{"formula": "CuGaMg4", "sg": "I422", "xc": "vdW-DF3-opt1", "volume per atom [Å3/atom]": 18.6}